Computed values

We ran DFT (r2SCAN) on Y4Ge3 (I-43d) and found that its shear elastic modulus is 46 GPa and its modulus of elasticity is 114 GPa.
We ran r2SCAN+rVV10 on Tl2DyCl5 (thallium dysprosium chloride) (Pnma) and found that its shear elastic modulus is 12 GPa and its modulus of elasticity is 31 GPa.
We ran DFT (r2SCAN) on LiZn2GaS4 (lithium zinc gallium sulfide) (I-42m) and found that its shear elastic modulus is 30 GPa and its modulus of elasticity is 78 GPa.
When 2H-barium nickel trioxide (P63/mmc) is calculated with r2SCAN+U, the shear elastic modulus is 30 GPa and the modulus of elasticity is 81 GPa.